## SrPd2Au4 (space group I4/mmm), (100) surface, 10.4 Å film
r²SCAN+SOC results
calculated electronic band gap: 0.00 eV

## Mg₃Hf₃Zr (space group P6₃/m, no. 176), (0001) surface, film 12.3 angstroms in thickness
DFT (r2SCAN) results
calculated electronic band gap: 0.00 eV